Calculated properties

| Formula | Space group | Functional | Energy above the ground-state hull [meV/atom] | Crystal density [g/cm^3] | ΔE_f with SOC [eV per atom] |
|---|---|---|---|---|---|
| Fr5NbS4Cl2 | Amm2 | r2SCAN+rVV10 | 74 | 4.71 | -1.662 |